With HSE06, we obtain for a pair made of a magnesium dopant on a gallium site and a magnesium dopant on a gallium site (MgGa–MgGa) in wurtzite GaN in P6_3mc, hexagonal a (−/2−) thermodynamic transition level above the valence band edge of 0.89 eV and a (−/2−) thermodynamic transition level below the conduction band edge of 2.31 eV.
Calculations on Sb(i) diffusion in cubic scandium oxide Sc2O3 in Ia-3, cubic (bixbyite, charge state +5) with HSE06 (remark: r2SCAN's barrier changed by +0.54 eV from the smaller supercell to the larger, so it may not be converged in the cell's size) yield a migration energy (Em) for three-dimensional transport of 3.07 eV.
Calculations on Ni on V's site in SrVO2(SeO3)F in Pbca (in the growth that favours it most) with r²SCAN with HSE06 band edges (remark: further charges may be stable) yield a defect formation energy at the valence band maximum (q = -3) of 13.27 eV.
Calculations on the rhombohedral potassium cadmium chloride K4CdCl6 (01-12) surface in R-3c, rhombohedral (half a layer of K termination above Cl) with r²SCAN+rVV10 yield a calculated energy gap at the surface of 4.56 eV.